DFT results

Crystal, System, Theory, Remark, Result
an isolated pair of neutral Ti and Bi atoms, "lowest electronic state found, positive if the Bi end is positive", scalar-relativistic r2SCAN, -, dipole moment (0.7 Å apart) -2.65 D; dipole moment (0.8 Å apart) -2.03 D; dipole moment (0.9 Å apart) -3.18 D; dipole moment (1 Å apart) -4.18 D; dipole moment (1.1 Å apart) -4.91 D; dipole moment (1.2 Å apart) -1.93 D
gaseous YH2, name: yttrium dihydride, ωB97M-V without VV10//ωB97X-D3(BJ), -, dipole moment 2.82 D
"Be–Se pair (neutral atoms, isolated)", "lowest electronic state found, positive when Se carries the partial positive charge", scalar-relativistic r2SCAN, -, dipole moment (0.35 Å apart) 4.61 D; dipole moment (0.4 Å apart) 4.00 D; dipole moment (0.45 Å apart) 2.69 D; dipole moment (0.5 Å apart) 1.94 D; dipole moment (0.6 Å apart) 1.53 D; dipole moment (0.7 Å apart) 1.39 D
gaseous NbH(SiH3NC(CH3)3)(N(CH3)2)3, -, ωB97X-D3(BJ), -, dipole moment 0.38 D
gaseous SnMe3(SiCl3), name: trimethyl(trichlorosilyl)tin, ωB97M-V without VV10//ωB97X-D3(BJ), -, dipole moment 2.96 D
gaseous Ni(CH3N(CH2)CH2CH2N(CH3)CH3)Cl2, -, ωB97X-D3(BJ), spin-contaminated, dipole moment 8.56 D
"Te–Re pair (neutral atoms, isolated)", "lowest electronic state found, positive when Re carries the partial positive charge", scalar-relativistic r2SCAN, -, dipole moment (1.5 Å apart) -0.21 D; dipole moment (1.6 Å apart) 0.05 D; dipole moment (1.8 Å apart) 0.26 D; dipole moment (2 Å apart) 1.96 D; dipole moment (2.2 Å apart) 2.62 D; dipole moment (2.4 Å apart) 3.29 D
gaseous SiHBr2, name: dibromosilyl radical, ωB97M-V without VV10//ωB97X-D3(BJ), -, dipole moment 0.95 D
gaseous SF, name: sulfur monofluoride, ωB97M-V without VV10//ωB97X-D3(BJ), -, dipole moment 0.78 D
gaseous WCl3Br, name: bromotrichlorotungsten, ωB97M-V without VV10//ωB97X-D3(BJ), -, dipole moment 0.02 D
"O–Xe pair (neutral atoms, isolated)", "lowest electronic state found, positive when Xe carries the partial positive charge", scalar-relativistic r2SCAN, -, dipole moment (0.2 Å apart) 3.65 D; dipole moment (0.25 Å apart) 3.11 D; dipole moment (0.3 Å apart) 4.93 D; dipole moment (0.35 Å apart) 3.58 D; dipole moment (0.4 Å apart) 3.07 D; dipole moment (0.45 Å apart) 3.13 D
gaseous La(NCO)3, -, PBE0-D3(BJ), -, dipole moment 4.69 D; HOMO energy -8.40 eV; calculated HOMO-LUMO gap 5.95 eV; zero-point energy 100.0 kJ/mol; standard entropy at 298 K 467 J/(mol K); harmonic wavenumber of the strongest infrared band 2298 cm-1